* gallium nitride GaN, pair made of N-site P and Ga-site Fe, charge 0, spin 5/2, about C3v symmetry, nucleus: Ga with 4 N at 1.94 to 1.96 Å, 3.22 Å from the atom with the most spin, mean of 6 alike: r2SCAN on HSE06 geometries (remark: the isotropic part lacks core polarization; in a test radical the isotropic part was over 25% off the all-electron value) isotropic ⁶⁹Ga hyperfine coupling a 8.83 MHz, axial ⁶⁹Ga hyperfine coupling b (A∥ = a + 2b) 1.02 MHz
* gallium phosphide GaP, pair made of a Ga monovacancy and Ga-site Si, charge +1, spin 3/2, about Cs symmetry, nucleus: Ga with 4 P at 2.34 to 2.39 Å, 5.98 Å from the atom with the most spin, mean of 2 alike: r2SCAN on HSE06 geometries (remark: the ground state is unsure; the isotropic part lacks core polarization; in a test radical the isotropic part was over 25% off the all-electron value) isotropic ⁶⁹Ga hyperfine coupling a -16.0 MHz, axial ⁶⁹Ga hyperfine coupling b (A∥ = a + 2b) 1.06 MHz
* beta-Ga$_{2}$O$_{3}$, pair made of O-site Cl and Ga-site Ca, charge +1, spin 1/2, on the O site with 3 Ga at a mean 1.91 Å and the Ga site with 6 O at a mean 2.00 Å, about C1 symmetry, nucleus: Ga with 6 O at 1.92 to 2.07 Å, 2.07 Å from the atom with the most spin: r2SCAN on HSE06 geometries (remark: the isotropic part lacks core polarization; in a test radical the isotropic part was over 25% off the all-electron value) isotropic ⁶⁹Ga hyperfine coupling a -46.4 MHz, axial ⁶⁹Ga hyperfine coupling b (A∥ = a + 2b) -0.68 MHz
* gallium arsenide GaAs, Ga-site W, charge 0, spin 1/2, about D2d symmetry, nucleus: Ga with 4 As at 2.45 to 2.47 Å, 4.02 Å from the atom with the most spin, mean of 8 alike: HSE (remark: the ground state is unsure; the isotropic part lacks core polarization) isotropic ⁶⁹Ga hyperfine coupling a 14.2 MHz, axial ⁶⁹Ga hyperfine coupling b (A∥ = a + 2b) 1.38 MHz
* indium gallium zinc oxide InGaZnO$_{4}$ in P2/m, Ga-site Mn, Ga and Zn ordered in rows, charge -1, spin 5/2, about Cs symmetry, nucleus: Ga with 5 O at 1.84 to 2.22 Å, 3.33 Å from the atom with the most spin, mean of 2 alike: DD-PBE0 on HSE06 geometries (remark: the isotropic part lacks core polarization) isotropic ⁶⁹Ga hyperfine coupling a 8.87 MHz, axial ⁶⁹Ga hyperfine coupling b (A∥ = a + 2b) 0.51 MHz
* 4H-SiC, pair made of Si-site Ga and C-site B, 4H polytype, charge -1, spin 1/2, on the hexagonal site of Si and the quasi-cubic site of C, about Cs symmetry, nucleus: Ga with 3 C at 1.98 Å and 1 B at 2.12 Å, part of the defect, 2.12 Å from the atom with the most spin: PBEsol on HSE06 geometries (remark: the isotropic part lacks core polarization) isotropic ⁶⁹Ga hyperfine coupling a 81.7 MHz, axial ⁶⁹Ga hyperfine coupling b (A∥ = a + 2b) 68.4 MHz